First-principles data

We ran r²SCAN+D4 on MgZn3Te4 (space group P-43m) and found that its static dielectric constant is 10.

We ran DFT (PBEsol) on Cd3In3P3SeS2 (space group Cm) (remark: doubtful) and found that its static dielectric constant is 13.

When Rb2K2HgP2 (space group R-3m) is calculated with DD-RSH-CAM, the calculated min. direct gap is 2.045 eV.

We ran r2SCAN meta-GGA on PtAg2Cu (space group Cmmm) and found that its λe-ph is 0.155 and its mean free path le of conduction electrons at 300 K is 29.27 nm.

When TiWPtAl5 (space group Pmm2) is calculated with r2SCAN meta-GGA, the electronic DOS in a window of about ±0.2 eV centered on the Fermi energy is 0.504 states/eV per atom.

When CdGa (space group P-6m2) is calculated with WC, the (ρλ)_c is 9.148 10⁻¹⁶ Ω m².

When Ba3Hf2O7 (space group I4/mmm) (+1.5% equibiaxial strain in (100)) is calculated with r²SCAN+D3(BJ)-ATM, the static dielectric constant is 33.

We ran SCAN on BaCa2As2 (space group P-3m1) and found that its calculated bandgap energy is 1.7 eV.

We ran HSE06 hybrid DFT on CaInPd2 (space group P4/mmm) and found that its electronic DOS in a window of about ±0.4 eV centered on the Fermi energy is 0.269 states/eV per atom and its excess enthalpy over a mechanical mixture of Pm-3m CaPd and Pm-3m InPd is -54.41 meV per atom.

When TiHfCAs (space group P-6m2) is calculated with DFT (PBEsol), the formation energy per atom is -1.0 eV/atom.

When MgCdHg4Te6 (space group P3m1) (+1% equibiaxial strain in (0001)) is calculated with PET-OMat-S (machine-learned potential), the lowest optical phonon frequency at Γ (imaginary shown as negative) is 16.23 cm-1.

We ran HSE06 hybrid DFT on MgSbTe2Br (space group C2/m) (lattice parameters set to MgSbSe2Br values) (remark: without LO-TO splitting) and found that its highest Γ-point phonon frequency is 344 cm-1.